When an ordered monolayer of the amine C4H11N (R-NH2 → RNH2*, R = butyl) on bare (100)-oriented copper surface (4.51 molecules/nm², 2 per cell) is calculated with r2SCAN+rVV10 on rev-vdW-DF2 geometries (remark: not checked against measurements), the surface work function prior to functionalisation is 4.65 eV.